| Formula | System | Theory | Remark | Result |
|---|---|---|---|---|
| amorphous In-Ga-Zn-O (In:Ga:Zn = 2:3:1) | O atom (bonded to 2 In, 1 Ga and 1 Zn; 2.90 Å from the defect) at an O vacancy holding one H (charge +1; as H on metal; the missing O was bonded to 2 In and 2 Ga; nearest metals In at 2.1 Å, Ga at 2.2 Å, Ga at 2.4 Å, In at 2.5 Å and Zn at 2.9 Å) | r²SCAN | such values missed their lab check; a learned potential made the glass | nuclear quadrupole coupling constant C_Q of ¹⁷O 5.81 MHz; quadrupolar asymmetry 0.47 |
| SiO2 layer on Si(110) | Si dangling bond (backed by three Si, a centre of the Pb family) near the interface, 0.9 Å into the Si from interface 1, total charge 0, reaction: Si• + HF → Si-F + H | RPBE | one path at one site in one model; not checked against measurements | reaction energy referenced to isolated reactants, with the products fully separated 0.54 eV |
| zinc-blende GaAs | Vac_As-Sn_Ga complex, spin magnetic moments of 1 and 0 μB in charge states +1 and 0, respectively, metastable in charge state +1 | HISS | one charge is never the lowest (negative U); such values missed their lab check | relaxation energy in charge state +1, from the equilibrium geometry of charge state 0 0.59 eV; relaxation energy in charge state 0, from the equilibrium geometry of charge state +1 0.64 eV |
| Mg-Zr co-doped h-BN-like AlN (16.7% Mg, 16.7% Zr of cation sites), constrained to be planar | epitaxially strained to the (0001) plane of the wurtzite phase at -1% biaxial strain, single Al32Mg8Zr8N48 SQS | PBEsol | not checked against measurements | a lattice parameter 3.218 Å; lattice parameter c 4.576 Å |
| Fe-doped 2H-MoSe2 (P63/mmc) with 4.17% of Mo sites substituted (6.7×10²⁰ cm⁻³) | bulk layered host, neutral dopants in periodic supercell geometry, lattice held at undoped r2SCAN+rVV10 values, site sym. mm2, w/o SOC | LAK on r2SCAN+rVV10 geometries | not checked against measurements; another form is close in energy, and other methods may prefer it | shift upon doping of the lowest component of the split minority-spin CBM -0.062 eV; spectral weight of the lowest level of the split conduction band edge (minority spin) 28 %; doping-induced energy shift of the second-lowest CBM sublevel, minority spin 0.003 eV; spectral weight of the second-lowest CBM-derived level (minority spin) 54 % |
| Al/Pd(100) (single adatom) | - | RPBE | the same calculation in r2SCAN+rVV10 missed its lab check on barriers; the slab's magnetism may be an artefact | ΔE_hop, easy direction 1.149 eV |
| low quartz (SiO2) | Ge_Si-C_O complex, most favourable atomic arrangement for each defect charge | HSE06 | the supercell may bias an open shell's anisotropy; not checked against measurements | biaxial strain coefficient of the formation energy, (001) plane, tensile strain positive, charge state q = 0 -53 meV/%; lowest slope of formation energy vs. tensile strain among defect orientations, uniaxial stress along [100], charge 0 -57 meV/%; strain derivative of the defect formation energy for uniaxial stress along [100] (tensile strain positive), charge state 0, maximum over defect orientations -6 meV/% |
| baddeleyite (ZrO2) | Sr_Zr defect, spin magnetic moments of 2 and 1 μB in charge states +2 and +1, respectively, metastable in charge state +1 | r²SCAN | the same atoms are lower as another defect; one charge would lose its carrier to a band; from an extrapolated curve; such values missed their lab check | relaxation energy in charge state +2, from the equilibrium geometry of charge state +1 0.38 eV; Huang–Rhys factor S for relaxation in charge state +2 from the geometry of charge state +1 8.5 |